Li2TaNbO6 in P1 by GGA-PBEsol (remark: doubtful) → hole effective mass (harmonic mean over directions) 1.629 m₀
Rb2AuCuS2 in C2/m by GGA-PBEsol (remark: doubtful) → hole effective mass (harmonic mean over directions) 0.421 m₀
KNa5H4F2 in Cmmm by vdW-DF-cx → hole effective mass (harmonic mean over directions) 1.484 m₀, ΔH_mix relative to K3H2F (I4/mmm) and Na3H2F (I4/mmm) 23.57 meV atom⁻¹
Sr2TeBr2 in R-3m by GLLB-SC → hole effective mass (harmonic mean over directions) 0.845 m₀
BaAu2O2 in I41/amd by r2SCAN+D3(BJ)-ATM → hole effective mass (harmonic mean over directions) 0.447 m₀
Mg5STe4 in I-4m2 by GGA-PBEsol → hole effective mass (harmonic mean over directions) 0.457 m₀, polycrystalline shear modulus in the Voigt-Reuss-Hill approximation 12.11 GPa, Hill-averaged Young's modulus 32.95 GPa, elastic stiffness coefficient c11 60.89 GPa, elastic stiffness coefficient c12 26.05 GPa
K2RbBiF6 in R3 by vdW-DF-cx (remark: doubtful) → hole effective mass (harmonic mean over directions) 6.475 m₀
MgMoTeO6 in P312 by LDA+U → hole effective mass (harmonic mean over directions) 1.279 m₀, polycrystalline shear modulus in the Voigt-Reuss-Hill approximation 61.97 GPa, Hill-averaged Young's modulus 160.8 GPa, elastic stiffness coefficient c11 281.2 GPa, elastic stiffness coefficient c12 160.1 GPa
CsNaZn2Sb2 in P-3m1 by LAK → hole effective mass (harmonic mean over directions) 0.152 m₀
AgInGeO4 in I-4 by TASK (remark: doubtful) → hole effective mass (harmonic mean over directions) 4.001 m₀
BaSrMg4As4 in C2/m by r²SCAN → hole effective mass (harmonic mean over directions) 0.324 m₀, polycrystalline shear modulus in the Voigt-Reuss-Hill approximation 38.12 GPa, Hill-averaged Young's modulus 91.60 GPa, highest zone-center phonon frequency of the computed cell 312.4 cm⁻¹, ΔH_mix relative to BaMg2As2 (P-3m1) and SrMg2As2 (P-3m1) 6.070 meV atom⁻¹, VRH Poisson's ratio 0.201
Pb5Te3SSe in Cm by rMS-RPBEl (remark: doubtful) → hole effective mass (harmonic mean over directions) 0.176 m₀
MnGa2O4 in I-4 by r²SCAN (remark: doubtful) → hole effective mass (harmonic mean over directions) 4.493 m₀
RbYLuF7 in Amm2 by AM05 (remark: doubtful) → hole effective mass (harmonic mean over directions) 6.003 m₀
RbKCd2P2 in P-3m1 by r²SCAN → hole effective mass (harmonic mean over directions) 0.135 m₀
Cs4Li4Te3Se in I4mm by r2SCAN+D3(BJ) → hole effective mass (harmonic mean over directions) 0.859 m₀
BaSrCaB2O6 in Cm by r²SCAN (remark: doubtful) → hole effective mass (harmonic mean over directions) 1.790 m₀
KAgBr2 in P4/nmm by r²SCAN (remark: doubtful) → hole effective mass (harmonic mean over directions) 1.061 m₀
Ca4ZnCdAs4 in Cm by r2SCAN+D3(BJ) → hole effective mass (harmonic mean over directions) 0.310 m₀
InAl3P3Sb in P3m1 by r2SCAN+rVV10 → hole effective mass (harmonic mean over directions) 0.291 m₀
LaClBrI in R3m by r2SCAN+D3(BJ) → hole effective mass (harmonic mean over directions) 0.796 m₀
Pb5SnTe6 in C2/m by rev-vdW-DF2 → hole effective mass (harmonic mean over directions) 0.132 m₀, polycrystalline shear modulus in the Voigt-Reuss-Hill approximation 24.46 GPa, Hill-averaged Young's modulus 60.57 GPa, VRH Poisson's ratio 0.238, longitudinal acoustic velocity (polycrystalline average) 3.079 km/s
Zn4Pb2Se4TeS in Cm by LDA → hole effective mass (harmonic mean over directions) 0.844 m₀
CsNaMg2As2 in P4mm by r²SCAN → hole effective mass (harmonic mean over directions) 0.634 m₀
ScTlS2 in R-3m by TPSS → hole effective mass (harmonic mean over directions) 0.328 m₀
NaPtPS4 in I4/mcm by HSE → hole effective mass (harmonic mean over directions) 1.385 m₀, polycrystalline shear modulus in the Voigt-Reuss-Hill approximation 12.17 GPa, Hill-averaged Young's modulus 30.77 GPa, elastic stiffness coefficient c11 18.71 GPa, elastic stiffness coefficient c12 12.50 GPa, elastic stiffness coefficient c13 7.73 GPa
SrAgAsO4 in Cmcm by r2SCAN+D3(BJ) → hole effective mass (harmonic mean over directions) 1.458 m₀
K2HgGeSe4 in I-42m by GGA-PBEsol (remark: doubtful) → hole effective mass (harmonic mean over directions) 0.997 m₀
Na4AuI2Cl in P2/m by GGA-PBEsol (remark: doubtful) → hole effective mass (harmonic mean over directions) 0.752 m₀
YScN2 in Cmmm by MS0 → hole effective mass (harmonic mean over directions) 0.378 m₀
NaMg2InSe2S2 in Fmm2 by GGA-PBEsol → hole effective mass (harmonic mean over directions) 0.678 m₀, polycrystalline shear modulus in the Voigt-Reuss-Hill approximation 11.76 GPa, Hill-averaged Young's modulus 32.28 GPa, highest zone-center phonon frequency of the computed cell 328.0 cm⁻¹, ΔH_mix relative to NaMg2InSe4 (I-42m) and NaMg2InS4 (I-42m) 3.320 meV atom⁻¹, VRH Poisson's ratio 0.372
Zn3CdO4 in P-43m by mTASK → hole effective mass (harmonic mean over directions) 0.597 m₀